Calculated properties

## Mn4Bi3 (C2/m)
DFT (PBEsol) results
average distance from the Bi site to its first coordination shell: 2.825 Å

## KBi2NbO6 (C2/m)
DFT (r2SCAN) results
average distance from the Bi site to its first coordination shell: 2.479 Å

## Bi₂OS₂ (P2₁/c)
hybrid DFT (HSE06) results
average distance from the Bi site to its first coordination shell: 2.365 Å

## Bi₂BaO₆ (C2/c)
DFT (r2SCAN) results
average distance from the Bi site to its first coordination shell: 2.122 Å